First-principles data

Crystal & Symmetry & System & Method & Theoretical E$_g$ (direct) [eV] \\
\hline
Cs$_2$OsO$_2$Cl$_4$ & #12 & - & r²SCANh & 2.985 \\
In$_3$GaSe$_2$S$_2$ & #160 & +1% equibiaxial strain in (0001) & N12-SX & 1.390 \\
BaS$_2$ (barium disulfide) & #140 & +1.5% equibiaxial strain in (001) & DD-r²SCANH & 3.362 \\
Sr$_2$Ga$_2$Al$_2$TeS$_7$ & #8 & -2.4% axial strain in the [100] direction & HSE06 & 3.806 \\
Sc2Se2Te & Immm & +1% biaxial strain in the (100) plane & HSE06 & 2.127 \\
SrInClBr2 & P21/m & -2.4% biaxial strain in the (001) plane & LDA & 2.746 \\
GeSi$_5$ & #119 & -3% strain along the [110] axis, no transverse cell relaxation & HSE06 & 1.119 \\
MgCd2Zn3Se6 & Pmm2 & - & vdW-DF3-opt1 & 0.891 \\